RPBE//rev-vdW-DF2 gives MeC(NMe)2* + H2O* → MeC(NMe)(NHMe)* + OH* on Ru(10-15) (HMe-amd: N,N'-dimethylacetamidine, Me-amd: N,N'-dimethylacetamidinate) (remark: not checked against measurements) a reaction energy (each species adsorbed separately) of -0.15 eV.
r2SCAN+rVV10//rev-vdW-DF2 gives the surface reaction Al(CH3)3(ads) + WF6(ads) → Al(CH3)3F(ads) + WF5(ads) on W(110) (remark: this method puts whole depositions too far uphill; an adsorbed state has a lower form, perhaps behind a barrier; a pose with a barely broken bond is lower) a reaction energy (each species adsorbed separately) of -1.88 eV.
r2SCAN+rVV10//rev-vdW-DF2 predicts that the decomposition of adsorbed BN(C(CH3)(NCH3))(CH3) to adsorbed Me-amd and an adsorbed boron atom on Rh(111) (Me-amd: N,N'-dimethylacetamidinate) (remark: not checked against measurements; the slab's lower magnetic state isn't used) has a reaction energy (each species adsorbed separately) of 0.89 eV.
r2SCAN+rVV10 gives the reaction [C3H4F3S]* + MoCl5 → Cl* + [C3H4F3S]MoCl4 at a full inhibitor layer of CF3C2H4SH (bound by CF3C2H4SH + NH2* → C3H4SF3* + NH3; 3.4 per nm²) on amorphous Si3N4 with 4.3 NH2 and 4.3 NH per nm² (1.16 nm² cell) (remark: not checked against measurements; its edge-sharing tetrahedra may be unusually reactive; one patch of a glass that a learned potential made; the slab has a lower form) a reaction energy (from the separated reactants to the adsorbed products) of -1.19 eV.
ωB97M-V//r2SCAN+rVV10 predicts that the reaction phenol → OPh* + H* (by O-H scission) on a-Al2O3 slab with 7.2 surface OH per nm² (1.11 nm² supercell) (remark: not checked against measurements; one patch of a glass that a learned potential made; the slab has a lower form) has a reaction energy (from the separated reactants to the adsorbed products) of -1.23 eV.
rev-vdW-DF2//r2SCAN+rVV10 predicts that the reaction [C2H5O]* + Hf(NMe2)4 → NMe2* + [C2H5O]Hf(NMe2)3 (Hf(NMe2)4 = tetrakis(dimethylamido)hafnium) at a full inhibitor layer of ethanol (bound by EtOH → C2H5O* + ½ H2; 4.7 per nm²) on Cu (111), bare (1.48 nm² supercell) (remark: not checked against measurements; the separated products may be too high) has a reaction energy (from the separated reactants to the separated products) of 0.15 eV.
HSE06-D3(BJ)//r2SCAN+rVV10 gives the reaction O-H* + Mo(NtBu)2(NMe2)2 → O-Mo(NtBu)(NHtBu)(NMe2)2* (Mo(NtBu)2(NMe2)2 = bis(tert-butylimido)bis(dimethylamido)molybdenum) on methylated amorphous SiO2 with 2.8 × 10¹⁴ Si-CH3/cm² and 1.4 × 10¹⁴ OH/cm² (SiOCH model) (1.45 nm² supercell) (remark: not checked against measurements; one patch of a glass that a learned potential made; the slab may have a lower form) a reaction energy (from the separated reactants to the adsorbed products) of -1.28 eV.
RPBE//rev-vdW-DF2 gives the reaction Si(CH3)(OH)* → SiCH3* + OH* on Mo(110) (remark: not checked against measurements) a reaction energy (each species adsorbed separately) of -0.72 eV.
rev-vdW-DF2//r2SCAN+rVV10 gives the reaction SiH2Cl* → SiHCl* + H* (decomposition of an adsorbed fragment; the group's H moves to a surface Si atom that is three or more bonds from its site, and its Si atom bonds to a surface Si atom that is two bonds from its site) at the two atoms of one dimer (Si-SiH2Cl and Si-Cl) on otherwise clean 2×1-reconstructed Si(001) under an in-plane strain of −1.5% (2.29 nm² surface cell) (remark: not checked against measurements) a reaction energy of -0.76 eV.
RPBE//rev-vdW-DF2 gives *BH2OC(CF3)(CHC(CF3)(O)) dissociation to *hfac + *BH2 on Ir(211) (hfac: hexafluoroacetylacetonate) (remark: not checked against measurements; a bond is so stretched that an adsorbate may be little more than its pieces) a reaction energy (each species adsorbed separately) of -0.25 eV.
optB88-vdW//r2SCAN+rVV10 predicts that the reaction aniline → C6H6N* + H* (by C-H scission) on bare WC(0001), ending in W (0.88 nm² supercell) (remark: not checked against measurements) has a reaction energy (from the separated reactants to the adsorbed products, with the surface annealed) of -2.88 eV.
rev-vdW-DF2//r2SCAN+rVV10 gives the reaction O-H* + HfCl4 → O-HfCl3* + HCl at a full inhibitor layer of benzenethiol (bound by PhSH + OH* → C6H5S* + H2O; 4.2 per nm²), less one molecule per cell, on a-HfO2 slab with 6.7 surface OH per nm² (1.19 nm² supercell) (remark: not checked against measurements; one patch of a glass that a learned potential made) a reaction energy (from the separated reactants to the separated products) of 0.62 eV.
r2SCAN+rVV10//rev-vdW-DF2 predicts that the reaction HfCp(NH)* → HfCpN* + H* on Hf/N-terminated HfN(100) (remark: this method puts whole depositions too far uphill; the program warned about an electronic state) has a reaction energy (each species adsorbed separately) of 0.34 eV.
ωB97M-V//r2SCAN+rVV10 with a CCSD(T) cluster correction predicts that the reaction SiHSiH3(g) + H* → SiH2(SiH3)* (insertion in a surface bond) at a surface Sn atom next to Ge on H-covered Ge(001)-2×1 (2.56 nm² cell) (remark: not checked against measurements; a structure isn't fully relaxed) has a reaction energy (from the separated reactants to the product) of -3.06 eV.
RPBE//r2SCAN+rVV10 predicts that the etch step *Al + *NH + HCl(g) + H2O(g) → *Al-Cl + *NH-H + H2O(g) (HCl splitting its H-Cl bond over Al and NH, with H2O as the proton's relay) on AlN(10-10) with each surface Al terminated by one F and each surface N by one H (0.93 nm² surface cell) (remark: not checked against measurements; other bonds change too) has a reaction energy (from the separated reactants to the separated products, at the best site found) of 2.00 eV.
r2SCAN+rVV10//rev-vdW-DF2 gives SiHCH3* dissociation into CH3* and SiH* on the Co/Si-terminated CoSi(100) surface (remark: not checked against measurements; the slab's lower magnetic state isn't used) a reaction energy (each species adsorbed separately) of 0.65 eV.
RPBE//rev-vdW-DF2 gives the decomposition of surface-bound CCCC to 2 surface-bound C2 fragments on aluminum/rhodium-terminated RhAl(110) (remark: not checked against measurements) a reaction energy (each species adsorbed separately) of -0.43 eV.
optB88-vdW//rev-vdW-DF2 gives SiIN(C(CH3)(NCH3))(CH3)(a) fragmentation to SiN(C(CH3)(NCH3))(CH3)(a) + I(a) on (111)-oriented NiSi2 with a terminating layer of Si (remark: not checked against measurements) a reaction energy (each species adsorbed separately) of -0.06 eV.
RPBE//rev-vdW-DF2 predicts that the decomposition of surface-bound SiCH3 to surface-bound CH3 and silicon adatom on Ni(111) (remark: not checked against measurements) has a reaction energy (each species adsorbed separately) of 1.01 eV.
RPBE//rev-vdW-DF2 predicts that the surface reaction CH3NHCH2_ads → CH3NHCH_ads + H_ads on single-crystal Co(0001) (remark: not checked against measurements) has a reaction energy (each species adsorbed separately) of -0.01 eV.
optB88-vdW//rev-vdW-DF2 predicts that the reaction cyclo[CCHCHCHCHCH]* → CHCHCHCHCCH* on N/Ti-terminated TiN(100) (remark: not checked against measurements) has a reaction energy (each species adsorbed separately) of 1.97 eV.
r2SCAN+rVV10//rev-vdW-DF2 gives the reaction SiN(C(CH3)(NCH3))(CH3)* → Me-amd* + Si* on Ni/Si-terminated NiSi(111) (Me-amd: N,N'-dimethylacetamidinate) (remark: not checked against measurements) a reaction energy (each species adsorbed separately) of -0.33 eV.
RPBE//rev-vdW-DF2 predicts that the reaction Al(C2H5)3F* + RuF4* → Al(C2H5)2F* + Ru(C2H5)F4* on Al-terminated RuAl(100) (remark: this method puts whole depositions too far uphill) has a reaction energy (each species adsorbed separately) of -0.13 eV.
RPBE//rev-vdW-DF2 predicts that CHCHCHC* decomposition to CCHCHC* + H* on the Si termination of C49-TiSi2(021) in the a < c < b cell setting (remark: not checked against measurements) has a reaction energy (each species adsorbed separately) of -0.06 eV.
r2SCAN+rVV10//rev-vdW-DF2 gives dissociation of adsorbed CH3CH(CH3)CH3 into CH3CH(CH2)CH3* and H* on Al-terminated Al3Ta(110) (remark: not checked against measurements) a reaction energy (each species adsorbed separately) of 0.68 eV.
optB88-vdW//rev-vdW-DF2 predicts that CH2C(CH2)NCH* → CH2C(CH2)N* + CH* on Si-terminated CoSi2(111) (remark: not checked against measurements) has a reaction energy (each species adsorbed separately) of 0.20 eV.